harmonic transition-state theory on rev-vdW-DF2 run on Al(CH3)2* + RuCl4* → Al(CH3)2Cl* + RuCl3* on Ru(0001) (remark: this method missed its lab check on barriers; only an estimate, as no saddle converged) finished: log10 of the site-normalized forward rate constant in s⁻¹ at unit coverages, 200 °C = 7.4, log10 of the site-normalized forward rate constant in s⁻¹ at unit coverages, 300 °C = 8.3, log10 of the site-normalized forward rate constant in s⁻¹ at unit coverages, 400 °C = 8.9, lg(k_rev/s⁻¹) at 300 °C, site-normalised, unit coverages = 11.6